First-principles data

DFT (PBEsol) gives tetragonal HfIrAuSn (space group I-4m2) a formation energy of -0.41 eV/atom.